Sc7Ge2B10Bi in P3m1 by r²SCAN => ΔH_f -0.7 eV per atom
HfPtGe in Pnma by r²SCAN => ΔH_f -1.0 eV per atom
triclinic GaNaTe2 in #1, without spin polarization by r²SCAN => ΔH_f -0.7 eV per atom
monoclinic Ca2Si3O8 in #14 by HSE => ΔH_f -3.1 eV per atom
BaBe2O3 in Cmcm by r²SCAN => ΔH_f -2.9 eV per atom
trigonal PtBiTe in #156 by r2SCAN+D4 => ΔH_f -0.4 eV per atom
rhombohedral MoCrO3 in #148 by r2SCAN+U => ΔH_f -2.1 eV per atom
tetragonal GaIn3Na4Ge4Se16 in #81 by r2SCAN+rVV10 => ΔH_f -0.7 eV per atom
rhombohedral MgCu3Li3Te4 in #160 by r2SCAN+rVV10 => ΔH_f -0.7 eV per atom
trigonal HfSc3C2 in #156 by r²SCAN => ΔH_f -0.7 eV per atom
CsSbN2 in Pbca by r2SCAN+rVV10 => ΔH_f 0.1 eV per atom
hexagonal cobalt monogermanide in #191 by r²SCAN => ΔH_f -0.1 eV per atom
triclinic In4GaO10P in #2 by r²SCAN => ΔH_f -2.0 eV per atom
orthorhombic Bi2Sr5Te2 in #63 by r2SCAN+rVV10 => ΔH_f -1.5 eV per atom
Cu2Si2S5 in Cmc21 by r2SCAN+rVV10 => ΔH_f -0.6 eV per atom
hexagonal V2CP2 in #194 by GGA-PBEsol => ΔH_f -0.6 eV per atom